First-principles data

Formula & Case & Theory & Remark & Result \\
\hline
Ga-substituted 3C-SiC (F-43m) at a doping level of 1.8×10²¹ atoms/cm³ (3.7% of Si lattice positions) & without spin-orbit coupling, periodic arrangement of neutral dopant atoms, undoped bulk r2SCAN cell dimensions & HSE06 on r2SCAN geometries & not checked against measurements & doping-induced valence band edge shift (aligned at the host cores) 0.268 eV; remaining spectral weight at the top of the valence band 73 %; proportion of the VBM wavefunction residing on Ga 7.4 %; exchange splitting of the valence band maximum (minority minus majority spin) 0.089 eV; CBM energy of the doped crystal relative to the pristine CBM, after alignment at the host cores 0.116 eV; Bloch character retained by the conduction band edge 98 % \\
ZnO (P63mc) with Se on 1.39% of the O sites (5.9×10²⁰ cm⁻³) & periodic array of neutral dopants, at the undoped r2SCAN lattice, no spin-orbit coupling & LAK on r2SCAN geometries & not checked against measurements & doping-induced valence band edge shift (aligned at the host cores) 0.037 eV; remaining spectral weight at the top of the valence band 93 %; proportion of the VBM wavefunction residing on Se 8.2 %; CBM energy of the doped crystal relative to the pristine CBM, after alignment at the host cores 0.054 eV; Bloch character retained by the conduction band edge 98 %; Se-projected weight of the conduction-band edge 0.7 % \\
crystalline InGaZnO4 (R3m) containing 7.7×10²⁰ cm⁻³ of substitutional Hf on 6.25% of the Zn positions & crystal with separate Ga and Zn layers, neutral dopants in a periodic supercell, undoped r2SCAN lattice parameters, without SOC & TASK on r2SCAN geometries & not checked against measurements & doping-induced valence band edge shift (aligned at the host cores) -0.082 eV; remaining spectral weight at the top of the valence band 80 %; proportion of the VBM wavefunction residing on Hf 0.1 %; CBM energy of the doped crystal relative to the pristine CBM, after alignment at the host cores -0.092 eV; Bloch character retained by the conduction band edge 99 %; Hf-projected weight of the conduction-band edge 0.5 % \\
β-Ga2O3 (C2/m) containing Ge_Ga defects at 6.3×10²⁰ cm⁻³ (1.67% of all Ga sites) & periodic neutral impurity centers of C1h symmetry, 4 O in the first coordination shell, pristine r2SCAN lattice vectors, non-SOC calculation & r2SCAN meta-GGA & not checked against measurements; another form is close in energy, and other methods may prefer it & doping-induced valence band edge shift (aligned at the host cores) -0.022 eV; remaining spectral weight at the top of the valence band 98 %; proportion of the VBM wavefunction residing on Ge 0.0 %; CBM energy of the doped crystal relative to the pristine CBM, after alignment at the host cores -0.072 eV; Bloch character retained by the conduction band edge 99 %; Ge-projected weight of the conduction-band edge 1.7 % \\
ZnO:Ge (P6_3mc, N_Ge = 5.9×10²⁰ cm⁻³, substitutional on 1.39% of the Zn sublattice) & without spin-orbit coupling, periodic arrangement of neutral dopant atoms, undoped bulk r2SCAN cell dimensions & TASK on r2SCAN geometries & not checked against measurements & doping-induced valence band edge shift (aligned at the host cores) -0.017 eV; remaining spectral weight at the top of the valence band 94 %; proportion of the VBM wavefunction residing on Ge 0.0 %; CBM energy of the doped crystal relative to the pristine CBM, after alignment at the host cores -0.158 eV; Bloch character retained by the conduction band edge 95 %; Ge-projected weight of the conduction-band edge 2.6 % \\
SiGe:B (F-43m, N_B = 2.2×10²⁰ cm⁻³, 0.926% of Ge sites) & long-range-ordered alloy, regularly spaced neutral dopants, constrained to the pristine r2SCAN cell, no SO coupling & r2SCAN meta-GGA & not checked against measurements & doping-induced valence band edge shift (aligned at the host cores) 0.020 eV; remaining spectral weight at the top of the valence band 100 %; proportion of the VBM wavefunction residing on B 0.6 %; CBM energy of the doped crystal relative to the pristine CBM, after alignment at the host cores 0.014 eV; Bloch character retained by the conduction band edge 100 %; B-projected weight of the conduction-band edge 0.1 % \\
tetragonal SnO2 (P42/mnm) with 6.25% of the Sn atoms replaced by P (1.7×10²¹ cm⁻³) & without spin-orbit coupling, periodic arrangement of neutral dopant atoms, undoped bulk r2SCAN cell dimensions & TASK on r2SCAN geometries & not checked against measurements & doping-induced valence band edge shift (aligned at the host cores) 0.158 eV; remaining spectral weight at the top of the valence band 85 %; proportion of the VBM wavefunction residing on P 0.0 %; CBM energy of the doped crystal relative to the pristine CBM, after alignment at the host cores -0.377 eV; Bloch character retained by the conduction band edge 95 %; P-projected weight of the conduction-band edge 4.1 % \\
SiGe:In (F-43m, N_In = 7.3×10²⁰ cm⁻³, 3.12% of Ge sites) & long-range-ordered alloy, regularly spaced neutral dopants, constrained to the pristine r2SCAN cell, no SO coupling & r2SCAN meta-GGA & not checked against measurements & doping-induced valence band edge shift (aligned at the host cores) 0.159 eV; remaining spectral weight at the top of the valence band 90 %; proportion of the VBM wavefunction residing on In 5.8 %; CBM energy of the doped crystal relative to the pristine CBM, after alignment at the host cores 0.054 eV; Bloch character retained by the conduction band edge 98 %; In-projected weight of the conduction-band edge 1.2 % \\